DFT results

TaW5B2H in Cm, no spin by r2SCAN => heat of formation -0.2 eV per atom
Rb4OBr2 in I4/mmm by r2SCAN => ε_elec from r2SCAN 2.60
NiVO3 in Pnma by r²SCAN+rVV10 => largest site-resolved magnetic moment 1.56 μB, spontaneous magnetization 0.00 T, energy of the lowest non-ferromagnetic order relative to the ferromagnetic state -26.8 meV per magnetic atom
Tl2ZnCl4 in I-42m by an optimally tuned hybrid (PBE-based) => tuned SR EXX fraction 40.6 %, position variance ⟨r²⟩ − ⟨r⟩² of the tuning Wannier function 2.86 Å²